First-principles data

monoclinic ZrO2 (space group P21/c), Os on Zr's site, net spin 1 μB at charge +3 and 2 μB at charge +2; HISS (remark: the host itself traps this carrier about as well; this method missed its lab check); (2+/3+) charge transition level above the VBM 0.82 eV; (2+/3+) charge transition level below the CBM 5.32 eV
β-Si3N4(0001) surface with 6.0 NH2 and 6.0 NH groups per nm², C atom (in C3H7Cl2Si; bonded to 3 H and C) of the adsorbed product of the step N-H* + Si(nPr)Cl3 → N-Si(nPr)Cl2* + HCl, surface coverage 0.67 nm⁻²; PBEsol ΔSCF on r2SCAN+rVV10 geometries (remark: not checked against measurements; the product may have lower forms); core-level C 1s binding-energy shift (relative to C bonded to 3 H and C in gaseous Si(nPr)Cl3) -1.62 eV
CH2CHCH2* + O* → CH2CCH2* + OH* step on the (0001) surface of Ru; harmonic transition-state theory on rev-vdW-DF2 (remark: this method missed its lab check on barriers); 200 °C forward rate constant per site at unit coverages, log10(k/s⁻¹) -2.3; 300 °C forward rate constant per site at unit coverages, log10(k/s⁻¹) 0.5; 400 °C forward rate constant per site at unit coverages, log10(k/s⁻¹) 2.4; base-10 logarithm of the per-site reverse rate constant in s⁻¹ at 300 °C and unit coverages 5.4
gas-phase reaction MoO2Br2 + cyclo[NHSiH2NHSiH2] → MoO2(NHSiH2NHSiH2Br)Br, second reactant: a molecular model of a silazane ring of two Si; surface modeled: silicon nitride; ωB97X-D3(BJ) (remark: the new group bends back onto the metal, which a surface may not allow); Mo···Br distance for the cleaved bond in the product 5.58 Å; MBO(Mo···Br) for the cleaved bond in the product 0.00; d(Mo–N) of the new bond in the product 1.95 Å; MBO of the newly formed Mo–N bond in the product 0.99; d(Si–Br) of the new bond in the product 2.23 Å; MBO of the newly formed Si–Br bond in the product 1.12
diamond cubic silicon (space group Fd-3m), Mn_i, total magnetic moment 5 μB for q = +2 and 4 μB for q = +1; DFT-r2SCAN (remark: the carrier changes its orbital on the way; from an extrapolated curve; such barriers missed their lab check, and real ones can be far lower); classical electron trapping barrier from configuration-coordinate potential energy curves, defect charge +2 before capture 1.61 eV
amorphous In-Zn oxide (In:Zn = 1:5), Zn atom (bonded to 4 O at 1.94 to 2.10 Å), defect-free, quenched sample 2; LAK on r2SCAN geometries (remark: such values missed their lab check; a learned potential made the glass; the sign means little, as η is near 1); ⁶⁷Zn C_Q -14.6 MHz
the gas-phase dissociative ionization e⁻ + ZnH(tBu) → ZnH⁺ + tBu + 2 e⁻; PBE0-D3(BJ)//ωB97X-D3(BJ) (remark: not checked against measurements); 0 K thermochemical threshold energy 10.27 eV
dissociation of CH3NH* into CH3N* and H* on N-terminated ε-TaN(10-11); RPBE//rev-vdW-DF2 (remark: not checked against measurements); reaction energy with each species adsorbed separately -0.62 eV